Computed values

formula; system; method; distance from Te to its farthest first-shell neighbor [angstrom]; dilatation ΔV/V [%]
1T''-niobium ditelluride; at 6 GPa; PBE+D3(BJ); 2.836; -8.354